1. Y₄BSe₃ (space group Cmmm): PBEsol bulk modulus 83 GPa
2. Mo3WSi4Ge4 (space group Immm): PET-OMat-S (machine-learned potential) bulk modulus 179 GPa
3. Cd₂Zn₃S₃Se₂ (space group R3m), Cd-site Al (next to 4 S), 12.5% Al doping: PBEsol theoretical widest gap near the Fermi level 0.569 eV, theoretical gap between filled and empty levels 0.000 eV
4. NbV₂ (space group P6₃/mmc): LDA (VWN) density of states within about 0.4 eV of the Fermi level 1.049 states/eV per atom
5. K₂BeGeCl₆ (space group R3): PBEsol energy of formation -1.5 eV/atom
6. RuIr₃ (space group Pm3̄m): OFR2 density of states within about 0.2 eV of the Fermi level 0.953 states/eV per atom, mean Fermi velocity 6.562 10⁵ m/s
7. PtNiAgAl₃(112̄0) surface (space group P3m1), 7.2-Å-thick slab: r2SCAN mean distance to the nearest neighbour 2.478 Å, distance between the film's outermost nuclei 5.986 Å, shortest distance between two atoms 2.347 Å
8. BaCuZn₂(112̄0) surface (space group R3m), 4.3-Å-thick slab: r2SCAN work function 2.7 eV